HfWN2 [Pnma] by r2SCAN → formation energy from the elements -1.2 eV atom⁻¹
orthorhombic VPO4 [Cmcm] by r2SCAN+U+rVV10 → modulus of rigidity 70 GPa, modulus of elasticity 177 GPa